{"formula": "chalcopyrite CuBS2", "case": "Zr atom occupying a Cu lattice site, 1 in every 10 substituted", "xc": "r2SCAN+D3(BJ)", "energy of substitution [eV]": 2.22}
{"formula": "intermetallic Cu10Sn3", "sg": "P6_3/m, hexagonal", "case": "Bi atom occupying a Sn lattice site, 1 in every 6 substituted", "xc": "MS0", "remark": "doubtful: it includes the strain energy of another functional's geometry", "energy of substitution [eV]": 1.17}
{"formula": "rhombohedral double perovskite TaBiBa2O6", "case": "Zr atom occupying a Ta lattice site, 1 in every 4 substituted", "xc": "LDA", "remark": "doubtful: it includes the strain energy of another functional's geometry", "energy of substitution [eV]": 0.78}
{"formula": "tantalum niobium vanadium nitride (TaNb2VN4)", "sg": "Pmm2, orthorhombic", "case": "Pb atom occupying a Ta lattice site, 1 in every 4 substituted", "xc": "vdW-DF-cx", "remark": "doubtful: it includes the strain energy of another functional's geometry", "energy of substitution [eV]": 8.06}
{"formula": "strontium bismuth oxide (Sr2Bi2O7)", "sg": "Imma, orthorhombic", "case": "Y atom occupying a Sr lattice site (site 1 of 2), 1 in every 8 substituted", "xc": "PBEsol", "energy of substitution [eV]": -2.54}
{"formula": "intermetallic MgZrRuRh", "sg": "P4mm, tetragonal", "case": "Sn atom occupying a Mg lattice site, 1 in every 8 substituted", "xc": "PBEsol", "energy of substitution [eV]": -1.08}
{"formula": "In2Ag2SSe3", "sg": "C2, monoclinic", "case": "O atom occupying a S lattice site, 1 in every 4 substituted", "xc": "MACE-MPA-0 (machine-learned potential)", "energy of substitution [eV]": -0.77}
{"formula": "MoSTe", "case": "Re atom occupying a Mo lattice site (8-fold site) in a sheet, 1 in every 12 substituted", "xc": "r2SCAN+rVV10", "energy of substitution [eV]": 1.52}
{"formula": "Zn2Hg2SeTe3", "sg": "P-4m2, tetragonal", "case": "vanadium atom occupying a Zn lattice site, 1 in every 8 substituted", "xc": "SevenNet-l3i5 (machine-learned potential)", "energy of substitution [eV]": 1.09}
{"formula": "β-ZnP2", "case": "Hg atom occupying a Zn lattice site (site 2 of 2), 1 in every 16 substituted", "xc": "PBEsol", "remark": "doubtful: the cell isn't fully relaxed", "energy of substitution [eV]": 0.76}
{"formula": "KGeTe3", "sg": "P-1, triclinic", "case": "Ba atom occupying a K lattice site, 1 in every 6 substituted", "xc": "PBEsol", "energy of substitution [eV]": -1.40}
{"formula": "D022 Pt3V", "sg": "I4/mmm, tetragonal", "case": "Si atom occupying a vanadium lattice site, 1 in every 8 substituted", "xc": "HSE06", "remark": "doubtful", "energy of substitution [eV]": 1.17}
{"formula": "La2Au3Ag", "sg": "Fmmm", "case": "Cd substituting for Au (site 1 of 2), 1 in 18", "xc": "PET-OMAD-S (machine-learned potential)", "remark": "doubtful: it relaxed to a cell whose proportions differ from the given one's by over 8%", "energy of substitution [eV]": 0.36}
{"formula": "In5Al2P7", "sg": "P1", "case": "Si substituting for In (site 2 of 5), 1 in 10", "xc": "LDA", "remark": "doubtful: it includes the strain energy of another functional's geometry", "energy of substitution [eV]": 0.89}
{"formula": "TaWMo14", "sg": "P4/mmm", "case": "Hf substituting for Mo (site 3 of 5), 1 in 28", "xc": "PBEsol", "energy of substitution [eV]": -0.46}
{"formula": "ZnCd5S4Se2", "sg": "P1, triclinic", "case": "Br atom occupying a S lattice site (site 1 of 4), 1 in every 8 substituted", "xc": "LDA", "remark": "doubtful: it includes the strain energy of another functional's geometry", "energy of substitution [eV]": 0.87}